Simulation summary

1. (010) MoBiO4 surface in #30, 5.4 Å thick layer: DFT-PBEsol (remark: doubtful) E_vac − E_F 4.2 eV
2. Ru5AuGa6 in Immm, (001) surface, 6.4 Å film: DFT-PBEsol E_vac − E_F 4.9 eV